Computed values

monoclinic HfO2 (P21/c), Se on O's site, charge -1, spin 1/2, on the O site with 3 Hf at a mean 2.08 Å, about C1 symmetry, nucleus: O with 3 Hf at 2.03 to 2.18 Å, 2.18 Å from the atom with the most spin by HSE -> ¹⁷O Fermi contact term -2.89 MHz, uniaxial hyperfine constant b of the oxygen-17 nucleus (A∥ = a + 2b) -2.36 MHz, ¹⁷O quadrupolar coupling constant CQ 1.81 MHz, asymmetry parameter of the electric-field-gradient (EFG) tensor 0.75, Voronoi atomic spin population ρ 0.051 electrons, p contribution to the site's PAW-sphere spin magnetisation 0.003 electrons
orthorhombic RhSi (Pnma), germanium impurity atoms dissolved, rich limits from the elemental reference phases or the onset of spontaneous vacancy formation, neglecting secondary compound phases by PBEsol on r2SCAN geometries (remark: the same calculation in r2SCAN missed its lab check) -> Q (V_Si mechanism, equilibrium, Rh-rich, from the most stable site) 2.47 eV, activation energy for Si-vacancy-mediated diffusion at equilibrium under Si-rich conditions, referenced to the most stable site 4.24 eV
gaseous GeH(OMe), name: hydrido(methoxo)germanium by binary-encounter-Bethe (BEB) theory on G0W0 levels//ωB97X-D3(BJ) (remark: not checked against measurements) -> electron-impact ionisation rate coefficient for Maxwellian electrons at kT = 2 eV 3.3e-16 m³/s, electron-impact ionisation rate coefficient for Maxwellian electrons at kT = 3 eV 2.4e-15 m³/s, electron-impact ionisation rate coefficient for Maxwellian electrons at kT = 5 eV 1.4e-14 m³/s, electron-impact ionisation rate coefficient for Maxwellian electrons at kT = 10 eV 6.8e-14 m³/s
β-Si3N4(0001) with 6.0 NH2 and 6.0 NH per nm², band of the scissor of NH2 bonded to Hf (one mode per cell) at the reacting site before the step N-Hf(NH2)(NEtMe)2* + NH3 → N-Hf(NH2)2(NEtMe)* + HNEtMe (earlier: Hf(NEtMe)4 binds at N-H and loses NEtMe as HNEtMe, then NH3 replaces the grafted group's NEtMe with NH2, releasing HNEtMe), 1.5 nm² cell by GGA-PBEsol (remark: such values missed their lab check in r2SCAN+rVV10) -> harmonic vibrational frequency 1478 cm^-1
Zn_6 cluster on Mo(110) with a 1/2 ML (2×1) O overlayer in threefold hollows, putative global minimum, unreacted with the surface by RPBE (remark: the same calculation in r2SCAN+rVV10 missed its lab check; a larger cell may hold a lower, longer shape; rests on an intact structure that is metastable against reacting with the surface; the flat form isn't level) -> E_4 + E_2 − EN (adsorbed clusters, N the total number of atoms) 0.23 eV
wurtzite CdS, point defect Be_Cd by DD-RSH-CAM -> (2+/0) transition level above the valence band 0.31 eV, (2+/0) transition level below the conduction band 2.50 eV
polar orthorhombic (Pca21) Hf0.5Zr0.5O2 with Mg on 6.25% of the cation sites and W on 6.25% of the cation sites, stress-free, one quasi-random Hf14Zr14Mg2W2O64 cell, single domain, axis 1 the long one and 3 along the polarization as counted from fluorite by LDA (remark: not checked against measurements) -> elastic modulus C11 381 GPa, elastic modulus C22 385 GPa, elastic modulus C33 372 GPa, elastic modulus C23 129 GPa, elastic modulus C13 117 GPa, elastic modulus C12 153 GPa
elementary step HCHO* → CH₂* + O* on PF₃-covered Ru(0001) with 2.9 preadsorbed PF₃ per nm², 1.02 nm² of surface per periodic cell by harmonic transition-state theory on r2SCAN+rVV10//rev-vdW-DF2 (remark: the same calculation in rev-vdW-DF2 missed its lab check on clean surfaces' barriers; any barrier to entering the layer is left out) -> log10(reaction probability per collision from the gas) at 300 °C, site blocking by the layer ignored 0.0